GGA-PBEsol run on YRh2Ga2 (100) in P4/nmm, tetragonal, 6.3 Å thick film finished: DOS within ~0.2 eV of E_F = 0.469 states/eV per atom
r²SCAN run on Rb2NiBr4Cl2 (101) in I4/mmm, tetragonal, 17.3 Å thick film finished: specific surface energy = 0.1 J m⁻²
r²SCAN run on Rb2Cd2OSe2 in P-1, triclinic finished: volume = 27 Å³/atom
HSE06 run on K2MgH4Cr2O10 in P-1, V substituting for Cr, 1 in 6 finished: a-axis lattice constant = 5.732 Å, b-axis length = 6.473 Å, lattice parameter c = 7.637 Å, average distance from the dopant site to its 4 nearest neighbors = 1.710 Å, relative change in mean atomic volume = 0.761 %
mBEEF run on PrMn2Ge2 (100) in I4/mmm, tetragonal, 3.9 Å thick film finished: DOS within ~0.2 eV of E_F = 1.107 states/eV per atom, spin polarisation of the electronic states near the Fermi level = 20.18 %, maximum local spin moment = 3.560 μ_B
HSE06 run on NbCo2Cu (110) in Fm-3m, cubic, 4.1 Å thick film finished: DOS within ~0.2 eV of E_F = 0.622 states/eV per atom
MGGAC run on Hf3ZrBi2P2 in P3m1, trigonal, Sb-for-Bi substitution (Sb_Bi) (next to 6 Hf), 25% Sb-doped finished: DOS within ~0.4 eV of E_F = 0.289 states/eV per atom
MS0 run on Sc4RhGa3 (110) in P4/mmm, tetragonal, 11.6 Å thick film finished: E_vac − E_F = 4.0 eV
GGA-PBEsol run on Sc8Se in P-62m, hexagonal, neutral missing Sc atom (v_Sc) (13-fold site), supercell of 27 atoms, under selenium-rich conditions finished: E_form = 1.7 eV
PBEsol+SOC run on RuCoCu2 in P4/mmm, (110) surface, 3.5 Å film finished: net magnetic moment μ = 0.7 Bohr magnetons per atom
HSE06 run on MgZn4O5 in Immm, (010) surface, 4.3 Å film finished: IP = 5.9 eV
GGA-PBEsol run on HfZr2O in C2 finished: volume = 17 Å³/atom